Calculated properties

- cesium strontium cadmium chloride Cs2SrCdCl6 (#225): r2SCAN ΔEf -2.22 eV atom⁻¹
- ordered Hg0.75Zn0.25Se (#160): r²SCAN+D4 mean atomic volume 27.4 A^3/atom
- ordered CsO4I0.5Br0.5 (#119): SevenNet-0+D3(BJ) (machine-learned potential) ΔEf -0.71 eV atom⁻¹
- Cu2CdSnSe3Te (#8), -1.5% equibiaxial strain in (010), other strain components zero: r²SCAN0 computed band gap Eg 1.48 eV
- AlAsSiSe (P3m1): PBEsol+D3(BJ) computed band gap Eg 0.19 eV
- ordered Ga0.5Al0.5Sb (#160), under 2 GPa: r2SCAN lattice constant a 4.308 Å, length of lattice vector c 21.09 Å, density 5.000 g/cc, average nearest-neighbor distance 2.633 Å, shortest Sb–neighbor distance in the first coordination shell 2.630 Å, distance from Sb to its farthest first-shell neighbor 2.648 Å
- NaSeO4 (#2): LDA electron effective mass 0.93 m_0
- CsLiTeCl6 (#149), under 8 GPa: r2SCAN (remark: without LO-TO splitting) maximum zone-center phonon frequency (no LO-TO splitting) 381 1/cm
- intermetallic HfRhBi (#216): PET-OMAD-S (machine-learned potential) bulk modulus B 134 GPa
- BaSrPb4As4 (P2/m): rVV10 minimum optical phonon frequency ω_min at the Γ point (imaginary modes negative) 41.67 1/cm
- Al4NP2As (#8), using the Ga4NP2As cell parameters: GFN1-xTB (tight binding) minimum optical phonon frequency ω_min at the Γ point (imaginary modes negative) 75.75 1/cm
- BeMg2ZnSeTe3 (#38): HSE06 computed band gap Eg 2.20 eV
- MgZrIrIn (F-43m), -1.5% biaxial strain in the (001) plane: r2SCAN density 9.844 g/cc, average nearest-neighbor distance 2.851 Å, shortest Ir–neighbor distance in the first coordination shell 2.851 Å, distance from Ir to its farthest first-shell neighbor 2.851 Å, strain along the (001) plane normal 2.340 %
- KAgAlF6 (C2): r2SCAN near-Fermi-level density of states (DOS, window half-width ≈ 0.2 eV) 0.632 states/eV per atom
- niobium arsenide NbAs2 (#12), biaxial ε∥ = +0.5%, (001) plane: r2SCAN ΔE vs. the undeformed cell 0.817 meV atom⁻¹, average in-plane stress (tensile positive) 1.424 GPa
- magnesium vanadium oxide Mg5VO6 (#12): BLYP ΔEf -2.74 eV atom⁻¹
- ordered Ta0.5Nb0.5CoSi (#115): DD-r²SCANH+SOC (remark: doubtful: the step to a band edge, which was taken from another method's bands, may not hold here) computed smallest valence-to-conduction band gap at the same k-point 1.779 eV
- LaEuPo2 (#123), strained +2.25% in shear between [001] and [100]: HSEsol computed band gap Eg 0.00 eV
- CuIn4AlSe8 (P-42m): LDA (remark: doubtful: the gap is so narrow that the bands may be inverted) electron effective mass 0.07 m_0
- intermetallic PdCu5 (#189): HSE06 computed band gap Eg 0.00 eV
- SrMgCu2 (R3m): PBEsol C13 27.73 GPa, C33 36.55 GPa, C44 17.75 GPa, intraband plasma frequency ωp (isotropic average) 5.067 eV, ab-plane unscreened plasma frequency 5.606 eV, orientationally averaged ρλ figure of merit 14.29 10⁻¹⁶ Ω m²
- silver manganese lead telluride Ag2MnPbTe4 (#121): PBEsol C13 40.02 GPa, C33 48.18 GPa, C44 8.67 GPa, largest atomic spin magnetic moment 3.598 Bohr magnetons, Poisson's ratio νH in the Hill approximation 0.431, polycrystalline longitudinal elastic wave velocity vl 2.842 km/s
- ScSb2Se2S2Br (#12), +1% uniaxial deformation along [010]: SevenNet-0+D3(BJ) (machine-learned potential) ΔE vs. the undeformed cell 0.386 meV atom⁻¹, uniaxial tensile stress (negative in compression) 0.522 GPa
- ε-Ti2N (#136), biaxial ε∥ = -3%, (110) plane: r2SCAN (remark: without LO-TO splitting) maximum zone-center phonon frequency (no LO-TO splitting) 727 1/cm
- magnesium zinc sulfide MgZn2S3 (#115): r²SCAN+D3(BJ) computed band gap Eg 3.07 eV
- orthorhombic V2O5 (#59), strained +2.25% in shear between [010] and [100]: r²SCAN+D3(BJ)-ATM static dielectric constant ε0 17.3 [observed: unstrained V2O5 (Pmmn): static permittivity 14]
- MgZn5Te6 (P3m1): PBEsol θD^el 211.2 K
- GdIr2Ga2 (I4/mmm), -1% uniaxial strain along [001]: r2SCAN mean atomic volume 17.8 A^3/atom
- zirconium molybdenum sulfide ZrMoS4 (#6): r²SCAN+D3(BJ) lattice constant a 5.907 Å, b-axis length 3.337 Å, length of lattice vector c 6.312 Å, density 4.419 g/cc, average nearest-neighbor distance 2.448 Å, β (conventional cell) 107.7 degrees
- Mo4InGeC2 (#187): r²SCAN+SOC mean atomic volume 14.0 A^3/atom
- EuAg2Si2 (I4/mmm): PBEsol (remark: without LO-TO splitting) maximum zone-center phonon frequency (no LO-TO splitting) 450 1/cm
- ordered BeS0.5Se0.5 (#115), +2% equibiaxial strain in (100), other strain components zero: PBEsol ΔE vs. the undeformed cell 7.558 meV atom⁻¹, average in-plane stress (tensile positive) 4.044 GPa